Compound, Space group, Functional, Result
In1 La2 Ni4 P3, P-4m2, r2SCAN, minimum Ni–P interatomic distance 2.28 Å; minimum Ni–In interatomic distance 2.51 Å; minimum La–Ni interatomic distance 3.07 Å
Br6 In1 Na1 Rb2, I4/m, r2SCAN+rVV10, minimum In–Br interatomic distance 2.67 Å; minimum Na–Br interatomic distance 2.84 Å; minimum Rb–Br interatomic distance 3.49 Å
Al5 Ge1 Sr5, P-6m2, r2SCAN, Al–Al nearest-neighbor distance 2.69 Å; minimum Sr–Al interatomic distance 3.30 Å; minimum Sr–Ge interatomic distance 3.33 Å
Zr4AlC2Bi, P-6m2, r2SCAN, minimum Zr–C interatomic distance 2.30 Å; minimum Zr–Al interatomic distance 3.05 Å; minimum Zr–Bi interatomic distance 3.14 Å
Ge1 La2 Pt1, P21/m, r2SCAN, minimum Pt–Ge interatomic distance 2.91 Å; minimum La–Pt interatomic distance 3.05 Å
Br5 F1 K6, C2/m, r2SCAN+rVV10, minimum K–F interatomic distance 2.87 Å; minimum K–Br interatomic distance 3.16 Å
irarsite (IrAsS), P213, r2SCAN, minimum As–S interatomic distance 2.31 Å; minimum Ir–S interatomic distance 2.42 Å
Li2Cd5O5, C2/m, r2SCAN, minimum Li–O interatomic distance 2.03 Å; minimum Cd–O interatomic distance 2.24 Å
Ba1 Sn4, Cmcm, r2SCAN, Sn–Sn nearest-neighbor distance 2.89 Å; minimum Ba–Sn interatomic distance 3.57 Å
Cu1 O3 Ra2, Immm, r2SCAN+U, minimum Cu–O interatomic distance 1.93 Å; minimum Ra–O interatomic distance 2.77 Å
C8H6BrN3O2, P-1, r2SCAN+rVV10, minimum H–N interatomic distance 1.04 Å; minimum C–H interatomic distance 1.08 Å; minimum C–O interatomic distance 1.21 Å; minimum C–N interatomic distance 1.32 Å; C–C nearest-neighbor distance 1.38 Å; minimum C–Br interatomic distance 1.89 Å
Ba3 Ga8 Sn3, C2/m, r2SCAN, Ga–Ga nearest-neighbor distance 2.71 Å; minimum Ga–Sn interatomic distance 2.81 Å; minimum Ba–Ga interatomic distance 3.32 Å
Al1 Co1 Hf1 Pd1, F-43m, r2SCAN, minimum Co–Al interatomic distance 2.70 Å; minimum Hf–Co interatomic distance 2.70 Å; minimum Hf–Pd interatomic distance 2.70 Å
K1 P1 Se5 Ti1, C2/m, r2SCAN+rVV10, minimum P–Se interatomic distance 2.15 Å; minimum Ti–Se interatomic distance 2.43 Å; minimum K–Se interatomic distance 3.28 Å
La6IrGa2, Amm2, r2SCAN, minimum La–Ir interatomic distance 3.01 Å; minimum La–Ga interatomic distance 3.08 Å
Ga1 In1 Te1, P3m1, r2SCAN+rVV10, minimum Ga–Te interatomic distance 2.90 Å; minimum In–Ga interatomic distance 2.96 Å